DFT results

amorphous Al2O3 with 7.2 OH per nm², surface O atom (bonded to H and Al, and to In of the adsorbate; 0.5 Å below the adsorbate-free surface's top heavy atom) beside the adsorbed product of the step O-H* + InMe3 → O-InMe2* + CH4, coverage 0.90 per nm² by r2SCAN ΔSCF on r2SCAN+rVV10 geometries (remark: its lab check passed, but had no case like this; one small patch, and a learned potential made the glass; the surface is metastable, as it has a lower form; the product may have lower forms) → BE(O 1s) relative to E_vac of the surface prior to adsorption (single-line experimental calibration) 537.27 eV, E_B(O 1s) − E_B(substrate O 1s) 1.24 eV, initial-state term of ΔE_B(O 1s) relative to the substrate line 0.68 eV, final-state component of the O 1s CLS (referenced to the substrate line) 0.56 eV
amorphous indium gallium zinc oxide with an atomic ratio of In:Ga:Zn = 1:3:2, In atom (bonded to 4 O; to 5 O without the defect; 2.35 Å from the defect) at an O vacancy holding one H (charge +1; as H on metal; the missing O was bonded to 2 In, 1 Ga and 1 Zn; nearest metals In at 2.0 Å, Zn at 2.1 Å, In at 2.4 Å, Ga at 3.0 Å and Ga at 3.3 Å) by LAK on r2SCAN geometries (remark: such values missed their lab check, which had only other elements; a learned potential made the glass) → quadrupole coupling constant C_Q of ¹¹⁵In 250 MHz